Ca2IrAuC [P4/mmm]
functional: r2SCAN meta-GGA
unscreened plasma energy of free electrons: 4.97 eV
least unscreened plasma energy over polarisations: 2.62 eV
lowest plasmon: 7.62 eV
interband onset: 0.59 eV
plasmonic quality −ε1/ε2 at 633 nm: 0.07
sunlight absorbed by an opaque piece: 45 %

YRuRh [Imma]
functional: r2SCAN meta-GGA
unscreened plasma energy of free electrons: 4.38 eV
least unscreened plasma energy over polarisations: 3.39 eV
lowest plasmon: 10.59 eV
plasmonic quality −ε1/ε2 at 633 nm: 0.35
sunlight absorbed by an opaque piece: 34 %
daylight through a 10 nm film: 15 %